B2 IrAl (Pm-3m) / DFT-PBE / atomic volume: 13.8 Å3/atom
Ti2CSn MAX phase (P63/mmc) / DFT-r2SCAN / atomic volume: 14.9 Å3/atom